Ba4Sn3MoO12 in I4/mmm by r2SCAN+U -> ⟨q_Bader⟩(Ba) 1.58 e, ⟨q_Bader⟩(Sn) 2.59 e, ⟨q_Bader⟩(Mo) 2.34 e, ⟨q_Bader⟩(O) -1.37 e
Sc3CI5 in P-1 by r2SCAN+rVV10 -> ⟨q_Bader⟩(Sc) 1.64 e, ⟨q_Bader⟩(C) -1.54 e, ⟨q_Bader⟩(I) -0.68 e
Ba2PdAu in P21/m by r²SCAN -> ⟨q_Bader⟩(Ba) 1.18 e, ⟨q_Bader⟩(Pd) -1.20 e, ⟨q_Bader⟩(Au) -1.17 e
C11H15Cl2NO2 in P21 by r2SCAN+rVV10 -> ⟨q_Bader⟩(C) 0.18 e, ⟨q_Bader⟩(H) 0.18 e, ⟨q_Bader⟩(O) -1.24 e, ⟨q_Bader⟩(N) -1.13 e, ⟨q_Bader⟩(Cl) -0.51 e
LiTl2NbS4 in Fddd by r2SCAN+rVV10 -> ⟨q_Bader⟩(Li) 0.88 e, ⟨q_Bader⟩(Tl) 0.65 e, ⟨q_Bader⟩(Nb) 1.86 e, ⟨q_Bader⟩(S) -1.01 e
Nb5Si4 in P41212 by r²SCAN -> ⟨q_Bader⟩(Nb) 0.88 e, ⟨q_Bader⟩(Si) -1.10 e
HfTi2Rh3 in P4/mmm by r²SCAN -> ⟨q_Bader⟩(Hf) 1.45 e, ⟨q_Bader⟩(Ti) 1.48 e, ⟨q_Bader⟩(Rh) -1.47 e
Co3Ni4 in I4/mmm by r²SCAN -> ⟨q_Bader⟩(Co) 0.11 e, ⟨q_Bader⟩(Ni) -0.08 e
Ca2Sc2Sb2P in I4/mmm by r2SCAN+rVV10 -> ⟨q_Bader⟩(Ca) 1.42 e, ⟨q_Bader⟩(Sc) 1.55 e, ⟨q_Bader⟩(Sb) -1.93 e, ⟨q_Bader⟩(P) -2.07 e
Cs5SiAs3 in Pnma by r2SCAN+rVV10 -> ⟨q_Bader⟩(Cs) 0.69 e, ⟨q_Bader⟩(Si) 1.02 e, ⟨q_Bader⟩(As) -1.50 e
YbCmS3 in Cmcm by r²SCAN -> ⟨q_Bader⟩(Yb) 1.84 e, average Bader charge of Cm 1.88 e, ⟨q_Bader⟩(S) -1.24 e
FrVTe2 in C2/c by r2SCAN+rVV10 -> ⟨q_Bader⟩(Fr) 0.79 e, ⟨q_Bader⟩(V) 1.13 e, ⟨q_Bader⟩(Te) -0.96 e
Sc2Ir3Ga in P63/mmc by r²SCAN -> ⟨q_Bader⟩(Sc) 1.63 e, ⟨q_Bader⟩(Ir) -1.24 e, ⟨q_Bader⟩(Ga) 0.48 e
Mg14ZnIn in P4/mmm by r²SCAN -> ⟨q_Bader⟩(Mg) 0.47 e, ⟨q_Bader⟩(Zn) -3.05 e, ⟨q_Bader⟩(In) -3.48 e
Au7In2SnSb2 in C2/m by r²SCAN -> ⟨q_Bader⟩(Au) -0.45 e, ⟨q_Bader⟩(In) 0.79 e, ⟨q_Bader⟩(Sn) 0.79 e, ⟨q_Bader⟩(Sb) 0.37 e
silver bismuthate in Cmmm by r²SCAN -> ⟨q_Bader⟩(Ag) 0.97 e, ⟨q_Bader⟩(Bi) 2.21 e, ⟨q_Bader⟩(O) -1.06 e